Q: What does r²SCAN give for yttrium-site strontium (SrY) in Al9CaY2 [R-3m] (substituted fraction x = 1/8)?
A: The substitutional energy is 1.15 eV.

Task: estimate the optB88-vdW result for RbAuO [I4/mmm].
Answer: bulk modulus B 37 GPa

Task: estimate the HSE06 result for the (10-10) beta-Ca3N2 surface (3.5-Å-thick slab).
Answer: IP 2.60 eV

Task: estimate the PET-OMat-S (machine-learned potential) result for a neutral arsenic-site vacancy (VAs) (site 3 of 4) in Al2As7In5 [I-4m2] (pure-element reservoirs, 28-atom supercell).
Answer: E_form 2.61 eV

Q: What does r²SCAN+rVV10 give for the (100) Al2Ti surface [Pmmn] (7.7-Å-thick slab) (remark: doubtful: it includes the strain energy of another functional's geometry)?
A: The surface energy per unit area is 1.70 J/m^2.

Q: What does PBEsol give for a neutral antimony-site vacancy (VSb) (4-fold site) in AuLa2Pd4Sb3 [P-4m2] (cell size N_atoms = 30)?
A: The mean radial displacement of the defect's first coordination shell (positive outward) is -0.842 Å and the largest host-atom relaxation distance is 1.466 Å.

Task: estimate the PBEsol result for titanium-site chromium (CrTi) in geikielite (MgO3Ti) (substituted fraction x = 1/8) (remark: doubtful).
Answer: calculated width of the largest electronic gap close to EF 1.747 eV
Experiment gives undoped MgO3Ti (R-3) a band gap of 3.7 eV (298 K).

Q: What does r²SCAN give for GeIrZn2 [P63/mmc]?
A: The electronic density of states near the Fermi level (within about 0.2 eV) is 0.183 states/eV per atom.

Task: estimate the N12 result for titanium-site cadmium (CdTi) in C11b PdTi2 (substituted fraction x = 1/18) (remark: doubtful: it includes the strain energy of another functional's geometry).
Answer: substitutional energy 0.73 eV

Task: estimate the GAM result for In5Sn3 [P4/mmm].
Answer: electronic density of states near the Fermi level (within about 0.4 eV) 0.481 states/eV per atom

Q: What does MACE-MPA-0 (machine-learned potential) give for CY2 [P-3m1]?
A: The formation enthalpy is -0.32 eV/atom.

Task: estimate the r²SCAN result for oxygen-site nitrogen (NO) in CsO3RbSn2 [R-3m] (substituted fraction x = 1/12).
Answer: calculated width of the largest electronic gap close to EF 0.899 eV and calculated E_LUMO − E_HOMO 0.000 eV

Task: estimate the r²SCAN result for a neutral Fe-on-Nb antisite (12-fold site) in Nb5Fe4Si4 [I4/m] (26-atom cell).
Answer: mean radial displacement of the defect's first coordination shell (positive outward) -0.082 Å and largest host-atom relaxation distance 0.225 Å

Task: estimate the SCAN result for neutral boron in an interstitial position (B_i) in CaCu2Ge [P63/mmc] (pure-element reservoirs, 32-atom supercell) (remark: doubtful: it includes the strain energy of another functional's geometry).
Answer: E_form 1.71 eV

Q: What does r²SCAN+SOC give for the (100) surface of Ti5Ge [Cmmm] (7.8 Å film)?
A: The electronic density of states near the Fermi level (within about 0.2 eV) is 1.151 states/eV per atom.

Q: What does r²SCAN give for Ba2CaFeO6 [Fm-3m]?
A: The electronic density of states near the Fermi level (within about 0.4 eV) is 0.395 states/eV per atom, the spin polarisation in the vicinity of the Fermi level is -88.03 % and the maximum local spin moment is 2.394 Bohr magnetons.

Q: What does MACE-MPA-0 (machine-learned potential) give for HgIn6Te4 [P-1]?
A: The wavenumber of the lowest-lying optical phonon at the Brillouin zone centre (negative if imaginary) is 14.67 1/cm.

Q: What does r²SCAN give for Zn substituting for Cu in BaLaCuO4 [I4mm] (1 in 5) (remark: doubtful: the average over energy may be far from the value at the Fermi level itself, and can even change the other way)?
A: The electronic density of states near the Fermi level (within about 0.4 eV) is 0.258 states/eV per atom.

Task: estimate the r²SCAN result for oxygen-site nitrogen (NO) (site 2 of 3) in BaO3RhSr [C2/m] (substituted fraction x = 1/18).
Answer: cell length a 13.72 Å, lattice parameter b 3.883 Å, c 7.578 Å, average distance from the dopant site to its nearest neighbor 1.863 Å and relative change in volume per atom 0.507 %

Q: What does PBEsol give for C3NY8 [R-3m]?
A: The bulk modulus B is 69 GPa.

Task: estimate the PBEsol result for Cr substituting for Ta in rock-salt TaC [Fm-3m] (1 in 16) (remark: doubtful).
Answer: total spin moment per cell 1.372 Bohr magnetons

Task: estimate the r²SCAN result for CrPd6Ru2 [Immm] (remark: doubtful: it includes the strain energy of another functional's geometry).
Answer: mixing energy relative to CrRu8 and CrPd8 in the I4/mmm structure 75.13 meV atom⁻¹

Task: estimate the PBEsol result for indium-site lead (PbIn) (next to 4 N) in AlIn3N3P [P3m1] (substituted fraction x = 1/12).
Answer: substitutional energy 2.06 eV

Q: What does PBEsol give for neutral platinum on the hafnium site (PtHf) in Hf2MoPt [P4/mmm] (cell size N_atoms = 32)?
A: The electronic density of states near the Fermi level (within about 0.4 eV) is 0.711 states/eV per atom.